Sr$_2$Ir$_4$SnAs$_3$ [P-4m2]
functional: r2SCAN meta-GGA
mean Sr Bader volume: 17.0 Å^3
mean Ir Bader volume: 22.4 Å^3
mean Sn Bader volume: 17.4 Å^3
mean As Bader volume: 17.7 Å^3

FeRhSb$_6$ [C2/m]
functional: r2SCAN meta-GGA
mean Fe Bader volume: 13.7 Å^3
mean Rh Bader volume: 19.8 Å^3
mean Sb Bader volume: 27.2 Å^3

TaAl [Cmcm]
functional: r2SCAN meta-GGA
mean Ta Bader volume: 18.8 Å^3
mean Al Bader volume: 14.3 Å^3

Li3MnZr2Se6 [C2/m]
functional: r2SCAN meta-GGA
mean Li Bader volume: 3.9 Å^3
mean Mn Bader volume: 12.4 Å^3
mean Zr Bader volume: 13.8 Å^3
mean Se Bader volume: 32.3 Å^3